Crystal, Symmetry, Case, Method, Calculated band gap [eV]
GaAl3BAs5, R3m, "(11-20) surface, 7.8 Å film", HSEsol, 1.53
Hf₂ZrSe₆, C2/m, "2D slab, 1 monolayer", r2SCAN+rVV10, 0.90
Y2ScC, C2/c, -, HSEsol, 0.00
ScInCrF₆, C2, "(100) facet, 11.6 Å slab", GGA-PBEsol, 1.53
PbSn₂Se₂Te, P3m1, -, r²SCAN, 0.37
Pd2Cu, I4/mmm, "(101) surface, 13.2 Å film", r²SCAN, 0.00
UO₂F₂, R3̄m, "2D slab, 2L", HISS, 6.47
Sr4CaZn, P4/mmm, "(110) surface, 11.1 Å film", GGA-PBEsol, 0.00
Cu₅Zn₂Al, I4/mmm, -, HSE12s, 0.00
NbNiAl₂, P4/mmm, "(110) facet, 6.0 Å slab", r2SCAN+rVV10, 0.00
HgZn₄STe₄, Imm2, "(100) facet, 4.3 Å slab", HSE, 2.96
Ca₆HfSe₅S₃, Fmm2, -, evGW0@r2SCAN, 3.70